Calculated properties

We ran LDA on polar orthorhombic (Pca21) HfO2 with Ti on 12.5% of the cation sites (clamped to the polar phase's (001) plane at -2% biaxial strain, in its own lowest orientation, one quasi-random Hf28Ti4O64 cell) (remark: not checked against measurements) and found that its energy relative to the polar orthorhombic Pca2_1 film is -21.8 meV per formula unit.
We ran r2SCAN on an extra Ca atom in hydrogenated amorphous silicon carbonitride (SiCN:H) with 21% H (charge 0, mean over cells) (remark: the glass is a bond-switching model) and found that its q_Bader(Ca) at the migration saddle is 1.45 e, its net spin moment at the migration saddle point is 0.0 Bohr magnetons, its distance between Ca and the closest neighboring atom in the activated state of migration is 2.00 Å and its elastic strain energy of the glass network at the migration transition state is 2.10 eV.
We ran ωB97M-V//ωB97X-D3(BJ) on the gas-phase dissociation Zr(NMe2)⁺ (rearranged) → Zr + NMe2⁺ (rearranged) (remark: not checked against measurements; an atom's spin-orbit lowering may be too small) and found that its energy change on dissociation at 0 K is 3.44 eV.
We ran r²SCAN with a full core hole on an O atom (of a hydroxyl; neighbours Zn at 2.01 Å (which has 4 O), Ga at 2.19 Å (5 O), In at 2.21 Å (6 O); H at 0.980 Å; 0.98 Å from the defect) at interstitial H (charge +1; as a hydroxyl; nearest metals Zn at 2.3 Å, In at 2.3 Å, Zn at 2.4 Å, Ga at 2.7 Å and Zn at 3.0 Å) in amorphous In-Ga-Zn-O (In:Ga:Zn = 2:1:3) (remark: such values missed their lab check; a learned potential made the glass) and found that its O K-edge XAS onset shift vs. the same atom in the defect-free structure is 1.59 eV and its centre-of-gravity shift of the O K-edge absorption spectrum with respect to the same atom in the defect-free cell is 0.99 eV.
We ran optB88-vdW on rev-vdW-DF2 geometries on an ordered monolayer of the amine C6H7N (R-NH2 → RNH2*, R = phenyl) on bare AlN(10-10) (2.59 molecules per nm², 2 per cell) (remark: not checked against measurements; protons moved, so the layer isn't quite the equation's product) and found that its grafting energy per molecule from the vapour onto the ungrafted surface (favourable when negative) is -3.28 eV.
We ran r²SCAN molecular dynamics on the recoil ejection of Ni from the surface of clean Ni(110) surface (outward impulse perpendicular to the surface on the uppermost Ni atom with 7 Ni–Ni bonds to the slab, recoil energy 5.728 eV, 0 K cell of area 0.68 nm², single simulation) and found that its ΔE_pot(t = 143.95 fs) is 5.04 eV.
We ran r2SCAN on an O atom (bonded to 3 In; 3.94 Å from the defect) at an O vacancy with one H 3.7 Å away (charge -1; as H on metal; the missing O was bonded to 1 In, 1 Ga and 1 Zn; the metals nearest to the vacant site are In at 2.2 Å, In at 2.6 Å, Ga at 3.3 Å, Zn at 3.6 Å and Ga at 3.8 Å) in amorphous In-Ga-Zn oxide (In:Ga:Zn = 2:1:1) (remark: not checked against measurements; a learned potential made the glass; it may ionize in a larger cell; metals trap two of the electrons, and in HSE06 such forms are almost never as stable as charge +1; includes a lasting rearrangement of the glass; without the cell's charged background, about 0.2 eV higher per unit of positive charge; with the core hole its sign may differ) and found that its initial-state chemical shift of the O 1s binding energy from its mean in the defect-free film is -0.32 eV and its initial-state oxygen 1s core-electron binding energy minus that of the same atom without the defect is -0.12 eV.
We ran r²SCAN+rVV10 on rev-vdW-DF2 geometries on an ordered monolayer of the phosphonic acid C18H39O3P (R-PO(OH)2 → RPO3H* + ½ H2, R = octadecyl) on adsorbate-free ZrN(100) (3.18 molecules/nm², 1 per cell) (remark: not checked against measurements) and found that its grafting energy per molecule from the vapour onto the ungrafted surface (favourable when negative) is -5.51 eV and its bare-substrate work function is 2.28 eV.